DFT results

monoclinic CuInSeS [Cc]
functional: PET-OMat-S (machine-learned potential)
bulk modulus K: 58 GPa

Ir2PtNiSi4 [Pm]
functional: MACE-MPA-0 (machine-learned potential)
bulk modulus K: 191 GPa

Ge7Si5 [C2]
functional: PET-OMat-S (machine-learned potential)
bulk modulus K: 70 GPa

monoclinic LuAl3O6 [Cm]
functional: MACE-MPA-0+D3(BJ) (machine-learned potential)
bulk modulus K: 166 GPa

orthorhombic ScNbSi2 [Pmn21]
functional: PET-OMat-S (machine-learned potential)
bulk modulus K: 135 GPa

orthorhombic NbWMo2 [Cmm2]
functional: GGA-PBE
bulk modulus K: 247 GPa

orthorhombic LaCu4Ni [Cmmm]
functional: PET-OMat-S (machine-learned potential)
bulk modulus K: 104 GPa

orthorhombic K5NaMnCl8 [Immm]
functional: GGA-PBEsol
bulk modulus K: 18 GPa